{"formula": "Zr2VCo2IrGeBi2", "sg": "Imm2", "xc": "r2SCAN", "net moment [μB/atom]": 0.00}
{"formula": "hexagonal CoIr₄", "sg": "No. 194", "xc": "r2SCAN", "net moment [μB/atom]": 0.43}
{"formula": "trigonal Ta₄Au₂C₃", "sg": "No. 164", "xc": "r2SCAN", "net moment [μB/atom]": 0.00}
{"formula": "KCo26Ni", "sg": "P-3", "xc": "r2SCAN", "net moment [μB/atom]": 1.73}
{"formula": "rhombohedral CaC₆", "sg": "No. 166", "xc": "r²SCAN+rVV10", "net moment [μB/atom]": 0.00}
{"formula": "Mg2Ni3Pt", "sg": "R-3m", "xc": "r2SCAN", "remark": "the magnetic order is undecided", "net moment [μB/atom]": 0.18}
{"formula": "tetragonal Sc₄SbO₄(AsO₄)₃", "sg": "No. 115", "xc": "r2SCAN", "net moment [μB/atom]": 0.00}
{"formula": "orthorhombic PbGeO₄", "sg": "No. 60", "xc": "r2SCAN", "net moment [μB/atom]": 0.00}
{"formula": "AgBiOS", "sg": "P4/nmm", "xc": "r2SCAN", "net moment [μB/atom]": 0.00}
{"formula": "orthorhombic RbAlTiO₄", "sg": "No. 33", "xc": "r2SCAN", "net moment [μB/atom]": 0.00}
{"formula": "Lu2TiTa2Si4", "sg": "P21", "xc": "r2SCAN", "net moment [μB/atom]": 0.00}
{"formula": "tetragonal Cu₂Al₂Si₃P₄Se₄", "sg": "No. 81", "xc": "HSEsol", "net moment [μB/atom]": 0.00}
{"formula": "trigonal SF₆", "sg": "No. 164", "xc": "r²SCAN+rVV10", "net moment [μB/atom]": 0.00}
{"formula": "Cu2CdGeSe3S", "sg": "Cm", "xc": "r2SCAN", "net moment [μB/atom]": 0.00}
{"formula": "Ba4IrPb12", "sg": "Im-3m", "xc": "PBEsol", "net moment [μB/atom]": 0.00}
{"formula": "Li2SrMo6Se6S2", "sg": "P1", "xc": "r²SCAN+rVV10", "net moment [μB/atom]": 0.00}
{"formula": "tetragonal PbZr₂TiO₈", "sg": "No. 121", "xc": "r2SCAN", "net moment [μB/atom]": 0.00}
{"formula": "tetragonal TaWPt", "sg": "No. 129", "xc": "revTPSS", "net moment [μB/atom]": 0.00}
{"formula": "monoclinic ordered MoTe₁.₅Se₀.₅", "sg": "No. 11", "xc": "r²SCAN+rVV10", "net moment [μB/atom]": 0.00}
{"formula": "tetragonal Ca₃SiO₅", "sg": "No. 129", "xc": "r2SCAN", "net moment [μB/atom]": 0.00}
{"formula": "monoclinic Rb₃TlCu₂Nb₂O₂Te₆", "sg": "No. 4", "xc": "r2SCAN", "net moment [μB/atom]": 0.00}
{"formula": "monoclinic GdTiNbO₆", "sg": "No. 14", "xc": "HSE06", "remark": "the magnetic order is undecided", "net moment [μB/atom]": 0.00}
{"formula": "trigonal Cs₃Sc₈Zr₄O₈N₈", "sg": "No. 150", "xc": "r2SCAN", "net moment [μB/atom]": 0.00}
{"formula": "BaLaAgTe3", "sg": "Cmcm", "xc": "r²SCAN+rVV10", "net moment [μB/atom]": 0.00}